With PBE, we obtain for the M'-yttrium tantalate (0 1 0) surface (5.4 Å film) an ionization potential of 7.5 eV.